## rhombohedral Na4AgBr5 (space group No. 166)
HSE06 results
theoretical least direct gap: 4.03 eV
theoretical band gap with spin-orbit coupling: 3.95 eV

## triclinic CsLi2OsCl8 (space group No. 2)
HSE06 results
theoretical least direct gap: 1.66 eV

## orthorhombic C5H9NO2 (space group No. 19)
r²SCAN+rVV10 results
theoretical least direct gap: 5.22 eV

## rhombohedral C12H24Br2N6S3Zn (space group No. 146)
HSE06 results
theoretical least direct gap: 5.32 eV
theoretical band gap with spin-orbit coupling: 5.30 eV

## trigonal TlYCdCl6 (space group No. 163)
HSE06 results
theoretical least direct gap: 4.67 eV
theoretical band gap with spin-orbit coupling: 4.61 eV
theoretical least direct gap with spin-orbit coupling: 4.61 eV

## C12H10CdN2O4 (space group I4122)
r²SCAN+rVV10 results
theoretical least direct gap: 2.91 eV

## SmHoNCl3 (space group C2/m)
HSE06 results
remark: 4f levels left out
theoretical least direct gap: 3.88 eV

## monoclinic Na3Y2ScTe6 (space group No. 12)
HSE06 results
theoretical least direct gap: 2.39 eV
theoretical band gap with spin-orbit coupling: 1.36 eV
theoretical least direct gap with spin-orbit coupling: 2.22 eV

## Cu2VO3(PO4) (space group Cm)
HSE06 results
theoretical least direct gap: 3.64 eV

## orthorhombic KCe2Cl4F3 (space group No. 65)
r²SCAN+U results
theoretical least direct gap: 2.04 eV

## SbICl6 (space group P-1)
HSE06 results
theoretical least direct gap: 2.27 eV
theoretical band gap with spin-orbit coupling: 2.05 eV
theoretical least direct gap with spin-orbit coupling: 2.14 eV

## monoclinic Ge7Si9 (space group No. 6)
HSE06 results
theoretical least direct gap: 1.15 eV
theoretical band gap with spin-orbit coupling: 0.95 eV

## orthorhombic HoPS (space group No. 62)
HSE06 results
remark: 4f levels left out
theoretical least direct gap: 0.79 eV

## rhombohedral TlErTe2 (space group No. 166)
HSE06 results
remark: 4f levels left out
theoretical least direct gap: 2.01 eV
theoretical band gap with spin-orbit coupling: 0.83 eV
theoretical least direct gap with spin-orbit coupling: 1.79 eV

## tetragonal RbNi(CN)2Cl (space group No. 139)
HSE06 results
theoretical least direct gap: 4.21 eV

## K3TlY2O6 (space group C2/m)
HSE06 results
theoretical least direct gap: 3.50 eV
theoretical band gap with spin-orbit coupling: 3.43 eV
theoretical least direct gap with spin-orbit coupling: 3.49 eV